Crystal & Space group & Functional & Result & observed \\
\hline
AlSi6C7H & P-3m1 & HSE & theoretical smallest valence-to-conduction band separation at the same k-point 3.71 eV & - \\
YTlSe₂ & Fd3̄m & HSE06+D3 & theoretical smallest valence-to-conduction band separation at the same k-point 2.07 eV; theoretical Eg^SOC 1.52 eV; volumetric mass density 6.80 g/cm3; energy above the convex hull of competing phases 44 meV/atom & YTlSe2 (monoclinic): density 6.34 g/cm³ (X-ray) \\
ZnP₃Cl₂ & P2 & HSE & theoretical smallest valence-to-conduction band separation at the same k-point 2.70 eV & - \\
Sc₂Te₃ & C2/m & r²SCAN & theoretical smallest valence-to-conduction band separation at the same k-point 1.11 eV & - \\